Simulation summary

compound  space group  system  functional  remark  result
wurtzite GaN  P63mc  K on Ga's site, net spin 2 μB at charge 0 and 1 μB at charge -1  DD-r2SCAN  the spin is unsure; such values missed their lab check  E(q = 0, Req of q = -1) − E(q = 0, Req of q = 0) 0.65 eV; HR factor, q = 0, starting at the q = -1 geometry 18; effective vibrational energy ħΩ of the charge 0 state along the 0/-1 configuration coordinate 30 meV; E(q = -1, Req of q = 0) − E(q = -1, Req of q = -1) 0.69 eV; HR factor, q = -1, starting at the q = 0 geometry 18; effective vibrational energy ħΩ of the charge -1 state along the 0/-1 configuration coordinate 33 meV
diffusion of the Al self-interstitial along the Σ9 (221)[1-10] symmetric tilt grain boundary in CsCl-type RuAl  -  -  r2SCAN  not checked against measurements; the defect's lowest form includes an antisite, and might come apart  segregation energy referenced to the identical defect in bulk RuAl (negative values favor segregation) -5.00 eV
fluorinated anatase TiO₂(101) (10.3 F nm⁻²)  -  reaction Ti(acac)3* + F* → Ti vacancy + TiF(acac)3(g) at a top Ti atom (originally bonded to 4 O and 2 F), surface area of 1.16 nm² per cell  rev-vdW-DF2//r2SCAN+rVV10  not checked against measurements; a state may be metastable; crowded by its periodic images  energy to desorb the etch product 2.81 eV
HCl-adsorbed MgO(100) (surface density 8.5 HCl nm⁻², no preadsorbed species)  -  surface area of 1.41 nm² per cell  RPBE//r2SCAN+rVV10  a rebuilt layer, which a real surface needn't reach  vacuum level offset between the modified and unmodified surfaces (modified minus unmodified), referenced to the bulk-like region of the slab 2.19 eV
the reaction CH3NCH* → CH2NCH* + H* on Si-terminated NiSi2(111)  -  -  RPBE//rev-vdW-DF2  -  Ea from the adsorbed reactant 1.19 eV
C₂H₂ on the (111) surface of iridium precovered with 3.9 carbon atoms per nm²  -  in-plane cell area 1.03 nm²  r2SCAN+rVV10//rev-vdW-DF2  the same calculation in rev-vdW-DF2 missed its lab check on clean surfaces; the search may have missed a lower arrangement of the layer  adsorption energy ΔE_ads (exothermic negative) -2.82 eV; adsorption energy penalty vs. the clean surface (positive = weaker binding) 0.55 eV
CH₃CH₂I* on Co(0001)  -  -  rev-vdW-DF2  this method missed its lab check  adsorption energy ΔE_ads (exothermic negative) -1.07 eV; formation energy referenced to gas-phase CH₄, HI and H₂ 0.16 eV
gaseous RuF3(NH2)⁻  -  quartet, anion of: amidotrifluororuthenium  ωB97X-D3(BJ)  -  Hirshfeld spin population of the amido group 0.20